Calculated properties

Calculations on the (100) face of Ba2PbF6 [Immm, orthorhombic] (6.4-Å-thick slab) with HISS (remark: doubtful: it includes the strain energy of another functional's geometry) yield a surface energy of 0.4 J/m2.

With r2SCAN+D3(BJ)-ATM, we obtain for the (110) surface of HfZr2NbN4 [P4/mmm] (9.0 Å film) a surface energy of 1.7 J/m2.

With r2SCAN, we obtain for the (101) face of ditungsten boride [I4/mcm, tetragonal] (3.6-Å-thick slab) a surface energy of 3.4 J/m2.

With HSE06, we obtain for the (100) face of SrCo2Ga5 [Immm, orthorhombic] (5.9-Å-thick slab) (remark: doubtful: it includes the strain energy of another functional's geometry) a surface energy of 1.2 J/m2.

With HISS, we obtain for the (11-20) face of PtNi2Cu3 [P3m1, trigonal] (6.5-Å-thick slab) (remark: doubtful: it includes the strain energy of another functional's geometry) a surface energy of 1.4 J/m2.

With HSE06, we obtain for the (010) face of Ca6AuZn5 [Cmmm, orthorhombic] (15.3-Å-thick slab) (remark: doubtful: it includes the strain energy of another functional's geometry) a surface energy of 0.7 J/m2.

With HSE06, we obtain for the (100) surface of YZrGe [P4/nmm] (4.1 Å film) (remark: doubtful: it includes the strain energy of another functional's geometry) a surface energy of 1.5 J/m2.

Calculations on the (10-11) face of La4Ga2Al [R-3m, rhombohedral] (8.8-Å-thick slab) with r2SCAN yield a surface energy of 0.8 J/m2.

With HSE06, we obtain for the (100) surface of Ca2ScCu9 [C2/m] (8.2 Å film) (remark: doubtful: it includes the strain energy of another functional's geometry) a surface energy of 0.9 J/m2.

With BEEF-vdW, we obtain for the (110) face of SrAuBi [F-43m, cubic] (12.5-Å-thick slab) (remark: doubtful: it includes the strain energy of another functional's geometry) a surface energy of 0.5 J/m2.

Calculations on the (101) face of Sc5Au4In [P4/mmm, tetragonal] (9.9-Å-thick slab) with LDA (remark: doubtful: it includes the strain energy of another functional's geometry) yield a surface energy of 1.7 J/m2.

Calculations on the (110) face of Ir3Pt [P4/mmm, tetragonal] (5.8-Å-thick slab) with r2SCAN yield a surface energy of 2.8 J/m2.

With HSE06, we obtain for the (110) face of SrCa4S5 [C2/m, monoclinic] (11.4-Å-thick slab) a surface energy of 1.1 J/m2.

Calculations on the (100) face of Ti2IrGe2 [P4/mnc, tetragonal] (6.4-Å-thick slab) with PBEsol yield a surface energy of 1.7 J/m2.

Calculations on the (11-20) face of Mg2Y3In [P-3m1, trigonal] (10.6-Å-thick slab) with SOGGA yield a surface energy of 1.2 J/m2.

Calculations on the (100) surface of CaRuCuSi2 [I-4m2] (6.0 Å film) with PBEsol yield a surface energy of 1.6 J/m2.